crystal & space group & theory & remark & enthalpy of formation [eV atom⁻¹] \\
\hline
CaYCuGa & F-43m & DFT-PBEsol & - & -0.33 \\
MgPd5P & P4/mmm & MS-B86bl & - & -0.61 \\
Cu2IrAg & Pmmm & rev-vdW-DF2 & - & 0.20 \\
ordered CsBr0.75I0.25 & Cmmm & GAM & doubtful: it includes the strain energy of another functional's geometry & -1.76 \\
LaFe2Ga2 & I4/mmm & MACE-MPA-0 (machine-learned potential) & - & -0.25 \\
Mn3Pb & Fm-3m & r²SCAN+rVV10 & not the ground state & 0.25 \\
Cr2Ru3Ir3 & Fmmm & DFT-PBEsol & - & -0.09 \\
Ba2HFI2 & P-4m2 & PET-MAD-S 1.6+D3(BJ) (machine-learned potential) & - & -2.50 \\
ordered YAs0.75Sb0.25 & Cmmm & DFT-PBEsol & - & -1.47 \\
MoRu2Ni2 & I4mm & PET-OMat-S (machine-learned potential) & - & 0.14 \\
Mg3Pt6CoNi2 & C2/m & AM05 & doubtful: it includes the strain energy of another functional's geometry & -0.40 \\
VZnAl2 & I-4m2 & LAK & - & -0.21 \\
Nb2W2CN3 & Pm & DFT-PBEsol & - & -0.80 \\
BaPt3B2 & P6/mmm & TM & doubtful: it includes the strain energy of another functional's geometry & -0.37 \\
Ca3BeN2O & P4/mmm & rSCAN & - & -1.77 \\
PbGeSi6 & Cm & SG4 & - & 0.18 \\